We ran MACE-MPA-0 (machine-learned potential) on the (001) facet of NiAl2 intermetallic (Immm) (16.0 Å film) and found that its surface energy is 1.27 J/m2.
We ran DFT-PBE on the (101) facet of L10 NiCu (12.0 Å film) and found that its work function is 4.99 eV.
We ran optB88-vdW on hexagonal perovskite RbNiCl3 (remark: not the ground state) and found that its formation energy is -1.57 eV/atom.
We ran DFT-PBEsol on the (010) facet of In3P2As (Imm2) (12.6 Å film) and found that its electron affinity is 4.25 eV.
We ran DFT-PBEsol on the (010) facet of In3Sn intermetallic (Cm) (11.0 Å film) and found that its work function is 3.99 eV.
When magnesium zinc oxide (Mg4ZnO5) (Immm) is calculated with DFT-PBEsol, the mean electron effective mass is 0.33 m_e.
When In4Se3S (Cm) is calculated with PBE+D3(BJ), the volume is 28.5 Å³/atom.
We ran PBE+D4 on the (100) facet of CdZn2S2Se (Imm2) (8.0 Å film) and found that its ionization energy is 5.86 eV.
We ran r2SCAN+SOC on a mercury-on-indium substitution (HgIn) in molybdenum indium arsenide (Mo6InAs) (Pm-3) (1 in 4) and found that its density of states within about 0.4 eV of the Fermi level is 0.504 states/eV per atom.
We ran DFT-PBEsol on the (100) surface of ZrCuSiP (P4/nmm) (7.1 Å film) and found that its work function is 4.73 eV.
When titanium hafnium sulfide (TiHfS4) (F222) is calculated with PET-OMAD-S (machine-learned potential), the volume is 20.7 Å³/atom.
We ran DFT-PBEsol on a thin film exposing the (100) face of calcium palladium arsenide (CaPd2As2) (about 9 Å thick (on the ordered crystal's own axes)) and found that its lattice constant a is 4.288 Å, its lattice constant b is 10.13 Å, its mean distance to the nearest neighbour is 2.567 Å and its height between the outermost atoms is 6.912 Å.
We ran DFT (LDA) on Ca4As2Se (P-6m2) and found that its hole mass (harmonic mean over directions) is 0.398 m_e.
We ran DFT-PBE on the (110) facet of yttrium aluminum silicide (YAlSi) (Cmcm) (7.5 Å film) and found that its density of states within about 0.2 eV of the Fermi level is 0.575 states/eV per atom.
We ran revTPSS on a silicon-on-arsenic substitution (SiAs) in SrAs2O6 (P-31m) (1 in 6) and found that its net spin moment of the cell is 1 μB and its largest spin moment on one atom is 0.109 μB.
When Al4GeO8 (C2/m) is calculated with DFT-PBEsol, the formation energy is -2.82 eV/atom.
When the (11-20) facet of HfTaCN (R3m) (6.3 Å film) is calculated with DFT-PBEsol, the density of states within about 0.2 eV of the Fermi level is 0.396 states/eV per atom.
We ran DFT-PBEsol on the (10-10) surface of Ti4Al2CN (P-3m1) (10.4 Å film) and found that its calculated band gap is 0.00 eV.
We ran WC on the (111) facet of fcc Co (6.0 Å film) and found that its density of states within about 0.2 eV of the Fermi level is 1.281 states/eV per atom, its spin polarisation near the Fermi level is -76.94 % and its largest spin moment on one atom is 1.729 μB.
We ran DFT (LDA) on the (110) facet of Mn2ZnAl intermetallic (P4/mmm) (3.8 Å film) and found that its density of states within about 0.2 eV of the Fermi level is 1.156 states/eV per atom, its spin polarisation near the Fermi level is -45.72 % and its largest spin moment on one atom is 3.317 μB.
When the (110) facet of CoAg2Cu intermetallic (P4mm) (3.8 Å film) is calculated with DFT-PBEsol, the net magnetic moment is 0.44 μB/atom.
When TiTa2VO8 (P2/m) is calculated with DFT-r2SCAN, the density of states within about 0.4 eV of the Fermi level is 0.352 states/eV per atom, the spin polarisation near the Fermi level is 69.99 % and the largest spin moment on one atom is 1.990 μB.
In experiments on Te (P3121), the work function is 4.7 eV (polycrystal, preferred literature value). When the (0001) surface of trigonal Te (P3221) (10.0 Å film) is calculated with DFT-HSE06, the work function is 4.65 eV.
When the (010) facet of lead tin selenide (Pb4SnSe5) (R-3m) (6.4 Å film) is calculated with DFT-PBEsol, the surface energy is 0.55 J/m2.
We ran optB88-vdW on a cadmium-on-indium substitution (CdIn) in InGa3TeSe3 (P3m1) (1 in 4) (remark: doubtful: the moment doesn't fit the electron count, so bands are partly filled on this k-mesh) and found that its net spin moment of the cell is 0.556 μB and its largest spin moment on one atom is 0.096 μB.
We ran PBE+D3(BJ) on a freestanding sheet of ScAsSe2Te (R3m) (2 layers) and found that its cleavage energy is 0.84 J/m2.
We ran PBE+D3(BJ) on a freestanding sheet of Pt2SSe3 (P2/m) (2 layers) and found that its cleavage energy is 0.66 J/m2.
When a neutral chromium vacancy defect (VCr) in hafnium niobium chromium nitride (HfNbCrN3) (P3m1) (24-atom cell, from the pure elements) is calculated with DFT-r2SCAN (remark: doubtful: it includes the strain energy of another functional's geometry), the formation energy is -0.49 eV.
We ran DFT-PBE on platinum nickel germanide (PtNiGe2) (Pmc2_1) and found that its lattice constant a is 3.596 Å, its lattice constant b is 6.052 Å, its lattice constant c is 5.605 Å, its density is 10.87 g/cm³, its mean distance to the nearest neighbour is 2.424 Å and its shortest distance between two atoms is 2.409 Å.
When a neutral hydrogen vacancy defect (VH) (next to 1 F) in H4PF (P6_3mc) (36-atom cell) is calculated with DFT-PBEsol (remark: doubtful), the largest spin moment on one atom is 0.097 μB.
We ran PBE+D3(BJ) on copper tin oxide (CuSnO2) (P4mm) and found that its formation energy is -0.82 eV/atom.
When the (11-20) facet of SrZrBi2 intermetallic (R-3m) (8.6 Å film) is calculated with DFT-PBEsol (remark: doubtful: the gap is so narrow that the bands may be crossed or inverted), the calculated band gap is 0.04 eV.